DFT results

Compound & System & Method & Remark & (+4/+3) charge transition level above the VBM of orthorhombic HfO$_2$ [eV] \\
\hline
an O vacancy with added 2 H near the interface of orthorhombic HfO2(100) on amorphous SiO2 & 0.3 Å into the orthorhombic HfO2 from interface 1 & DFT (r2SCAN) & one site in one model; a metastable level in HSE06; the passivant doesn't stay bonded at the defect; includes a wider rearrangement of the stack; its depth differs with its charge; the same calculation in HSE06 missed its lab check & 4.34 \\